Calculated properties

r2SCAN+rVV10 gives the neutral Li interstitial in thiospinel Sc2MnS4 (28-site supercell) (remark: not the ground state; doubtful: the moment doesn't fit the electron count, so bands are partly filled on this k-mesh) a total spin magnetic moment of the cell of 19.12 μB and a maximum site-projected spin moment of 4.310 μB.

LDA gives a neutral Sb monovacancy (site 3 of 3) in Ga6AlAs4Sb3 (space group No. 8) (42-site supercell) (remark: doubtful) a total spin magnetic moment of the cell of 0.000 μB and a maximum site-projected spin moment of 0.000 μB.

PBEsol gives Y substituting for Sr in SrSc2TiO6 (space group Pmn21) (1 in 4) a total spin magnetic moment of the cell of 1 μB and a maximum site-projected spin moment of 0.309 μB.

PBEsol gives the neutral Ac self-interstitial in NaAcTe2 (space group No. 166) (28-site supercell) (remark: doubtful) a total spin magnetic moment of the cell of 0.096 μB and a maximum site-projected spin moment of 0.007 μB.

LC-ωPBE predicts that I substituting for Se (3-fold site) in Na2TaVSe4 (space group P-6m2) (1 in 16) (remark: doubtful) has a total spin magnetic moment of the cell of 9 μB.

TASK gives a neutral Al monovacancy (next to 4 As) in Al6PAs5 (space group No. 21) (48-site supercell) a total spin magnetic moment of the cell of 2.995 μB and a maximum site-projected spin moment of 0.328 μB.

PBEsol predicts that Cs-site Rb in CsGdS2 (space group No. 166) (1 in every 7 substituted) has a total spin magnetic moment of the cell of 49 μB and a maximum site-projected spin moment of 6.927 μB.

r²SCAN gives a neutral Cl monovacancy (site 2 of 2) in Mn2Cl2BrI (space group No. 8) (24-site supercell) a total spin magnetic moment of the cell of 1 μB and a maximum site-projected spin moment of 4.579 μB.

r²SCAN gives N-site C (site 2 of 6) in ScGa5N6 (space group No. 156) (1 in every 18 substituted) a total spin magnetic moment of the cell of 1 μB and a maximum site-projected spin moment of 0.370 μB.

vdW-DF-C09 predicts that a neutral Lu monovacancy in LaLuO3 (space group No. 194) (30-site supercell) has a total spin magnetic moment of the cell of 3 μB and a maximum site-projected spin moment of 0.543 μB.

rVV10 predicts that Ru substituting for Ag in AgNCO (space group P21/m) (1 in 8) has a total spin magnetic moment of the cell of 3 μB and a maximum site-projected spin moment of 2.022 μB.

PBEsol predicts that N-site Ge (4-fold site) in LaTaN2O (space group No. 11) (1 in every 12 substituted) has a total spin magnetic moment of the cell of 1 μB and a maximum site-projected spin moment of 0.261 μB.

optB88-vdW gives a neutral Se vacancy (site 3 of 5) in HfZr4Se10 (space group C2/m) (30-atom cell) (remark: doubtful: the moment doesn't fit the electron count, so bands are partly filled on this k-mesh) a total spin magnetic moment of the cell of 1.031 μB and a maximum site-projected spin moment of 0.238 μB.

PBEsol predicts that a neutral Sb vacancy (site 3 of 3) in Ga2B4As3Sb3 (space group P3m1) (36-atom cell) (remark: doubtful) has a total spin magnetic moment of the cell of 0.298 μB and a maximum site-projected spin moment of 0.030 μB.

CAM-B3LYP gives Zn substituting for Al (site 1 of 3) in Ga2Al3N5 (space group R3m) (1 in 21) (remark: doubtful) a total spin magnetic moment of the cell of 0.000 μB and a maximum site-projected spin moment of 0.088 μB.

PBEsol predicts that a neutral Pb monovacancy in Sr3PbTe4 (space group No. 47) (32-site supercell) (remark: doubtful) has a total spin magnetic moment of the cell of 0.401 μB and a maximum site-projected spin moment of 0.103 μB.

PBEsol gives O-site Cl (4-fold site) in Na4MoN2O2 (space group No. 2) (1 in every 8 substituted) a total spin magnetic moment of the cell of 1 μB.

r2SCAN+rVV10 predicts that Sn-site Lu (site 1 of 2) in SnS2 (space group No. 166) (1 in every 12 substituted) has a total spin magnetic moment of the cell of 1 μB and a maximum site-projected spin moment of 0.113 μB.

r²SCAN gives Te substituting for In in InNbO4 (space group P2/c) (1 in 4) a total spin magnetic moment of the cell of 1 μB and a maximum site-projected spin moment of 0.182 μB.

PBEsol gives Nb-site Hf in NbVO5 (space group No. 31) (25% Hf-doped) (remark: doubtful: the moment doesn't fit the electron count, so bands are partly filled on this k-mesh) a total spin magnetic moment of the cell of 0.728 μB and a maximum site-projected spin moment of 0.162 μB.

HSE06 gives Ag substituting for Ni in LaNiO2 (space group P4/mmm) (1 in 8) a total spin magnetic moment of the cell of 6.904 μB and a maximum site-projected spin moment of 1.264 μB.

LDA gives a neutral As monovacancy (site 2 of 3) in GaAl6P4As3 (space group No. 160) (42-site supercell) (remark: doubtful: the moment doesn't fit the electron count, so bands are partly filled on this k-mesh) a total spin magnetic moment of the cell of 0.548 μB and a maximum site-projected spin moment of 0.047 μB.

rVV10 predicts that W substituting for Sb (5-fold site) in stibnite Sb2S3 (space group Pnma) (1 in 16) has a total spin magnetic moment of the cell of 2.995 μB and a maximum site-projected spin moment of 1.416 μB.

PBEsol predicts that C substituting for N (next to 1 Si) in HfGe4SiN8 (space group R3m) (1 in 32) has a total spin magnetic moment of the cell of 1 μB and a maximum site-projected spin moment of 0.388 μB.